DFT results

* NaCaIrH6 in F-43m: r2SCAN formation energy from the elements -0.6 eV atom⁻¹
* PdSbSe in P2$_1$3: r2SCAN formation energy from the elements -0.4 eV atom⁻¹
* CrSnGeO$_6$ in P4$_2$nm: r2SCAN+U formation energy from the elements -1.9 eV atom⁻¹
* RbAsO$_2$ in Pbcm: r2SCAN formation energy from the elements -1.6 eV atom⁻¹
* EuZn2As2 in P-3m1: r2SCAN formation energy from the elements -0.8 eV atom⁻¹
* Sr$_2$ZnAsP in Cmc2$_1$: r2SCAN+rVV10 formation energy from the elements -1.1 eV atom⁻¹
* Mn$_6$ZnGaN$_2$ in Fm$\bar{3}$m: r2SCAN formation energy from the elements -0.4 eV atom⁻¹
* Sr$_7$Zr(BO$_3$)$_6$ in R$\bar{3}$: r2SCAN formation energy from the elements -3.1 eV atom⁻¹